DFT results

Q: What does DFT-r2SCAN give for hexagonal ScNbRh6 (space group P-6m2)?
A: The abs. cross section per particle volume (small sphere in water, 400–700 nm) is 7.6 μm²/μm³ and the abs. cross section per particle volume (small sphere in water, 700–1350 nm) is 3.8 μm²/μm³.

Task: estimate the DFT-r2SCAN result for tetragonal YPt7Sb2P2 (space group I4/mmm).
Answer: abs. cross section per particle volume (small sphere in water, 400–700 nm) 12 μm²/μm³ and abs. cross section per particle volume (small sphere in water, 700–1350 nm) 4.3 μm²/μm³

Q: What does r²SCAN+rVV10 give for tetragonal LaIn2Bi (space group P4/mmm)?
A: The abs. cross section per particle volume (small sphere in water, 400–700 nm) is 17 μm²/μm³ and the abs. cross section per particle volume (small sphere in water, 700–1350 nm) is 3.2 μm²/μm³.

Task: estimate the DFT-r2SCAN result for half-Heusler MnCoSb.
Answer: abs. cross section per particle volume (small sphere in water, 400–700 nm) 12 μm²/μm³ and abs. cross section per particle volume (small sphere in water, 700–1350 nm) 5.9 μm²/μm³

Task: estimate the DFT-r2SCAN result for rhombohedral Ti2NbC (space group R-3m).
Answer: abs. cross section per particle volume (small sphere in water, 400–700 nm) 13 μm²/μm³ and abs. cross section per particle volume (small sphere in water, 700–1350 nm) 5.6 μm²/μm³

Q: What does DFT-r2SCAN give for tetragonal La2MgIr4Ga3 (space group P-4m2)?
A: The abs. cross section per particle volume (small sphere in water, 400–700 nm) is 12 μm²/μm³ and the abs. cross section per particle volume (small sphere in water, 700–1350 nm) is 4.8 μm²/μm³.

Task: estimate the DFT-r2SCAN result for rhombohedral CaPdAu2Ga4 (space group R-3m).
Answer: abs. cross section per particle volume (small sphere in water, 400–700 nm) 13 μm²/μm³ and abs. cross section per particle volume (small sphere in water, 700–1350 nm) 2.6 μm²/μm³

Task: estimate the r²SCAN+rVV10 result for orthorhombic Ba2TiSeS3 (space group Immm).
Answer: abs. cross section per particle volume (small sphere in water, 400–700 nm) 21 μm²/μm³ and abs. cross section per particle volume (small sphere in water, 700–1350 nm) 1.9 μm²/μm³